Simulation summary

cubic BN (F-43m), Ni_i defect, q = +2, spin state 2S = 2 by r2SCAN meta-GGA → Ni–B distance to the 4 nearest B neighbors 1.80 Å, Ni–N distance to the 6 nearest N neighbors 1.91 Å